DFT results

rev-vdW-DF2 run on hydroxylated monoclinic HfO2(-111) slab carrying 2.3 bridging and 2.3 terminal OH groups per square nanometer, band of the O-H stretch of hydrogen-bonded OH bonded to two Hf (the 3rd highest in wavenumber of 3 such; one mode per cell) at the reacting site after the step (O)2HfCl2* + H2O → (O)2HfCl(OH)* + HCl (earlier: HfCl4 binds at O-H and loses Cl as HCl, then the grafted group loses Cl as HCl to another O-H), 1.3 nm² surface cell (remark: such values missed their lab check in r2SCAN+rVV10; the product may have lower forms) finished: harmonic wavenumber = 2949 cm-1